Calculated properties

- amorphous InGaZnO4 of low density (5.53 g/cm³), O atom (bonded to 1 In, 1 Ga and 1 Zn; 2.71 Å from the defect) at an O vacancy (charge 0; the missing O was bonded to 3 In and 1 Ga; nearest metals In at 1.7 Å, Ga at 1.8 Å, In at 2.4 Å, In at 2.6 Å and Zn at 3.3 Å): r2SCAN (remark: not checked against measurements; a learned potential made the glass; with the core hole its sign may differ) initial-state O 1s binding-energy shift (relative to its element's mean in the defect-free film) -0.20 eV, initial-state O 1s binding-energy shift (relative to the same atom without the defect) 0.23 eV